Simulation summary

Pb5Se4Te [R3m]
functional: PET-MAD-S 1.6 (machine-learned potential)
formation energy: -0.47 eV/atom